DFT results

crystal & case & functional & remark & binding energy of the Ir 4f7/2 photoemission line (zero at the Fermi level, calibrated using one measured line) [eV] & Ir 4f7/2 BE shift from the substrate signal [eV] & Ir 4f7/2 BE shift from the substrate line (initial-state part only) [eV] & final-state component of the Ir 4f7/2 CLS (referenced to the substrate line) [eV] \\
\hline
pristine iridium (111) substrate & surface Ir atom (bonded to 9 Ir, and to N of the adsorbate; 0.3 Å above the adsorbate-free surface's top heavy atom) beside reacted NF3 (split into FN (on Ir) and 2 × F (on Ir)), coverage = 0.98/nm2 & r2SCAN ΔSCF on r2SCAN+rVV10 geometries & its lab check passed, but had no case like this; other products may be lower & 61.27 & 0.46 & 0.16 & 0.30 \\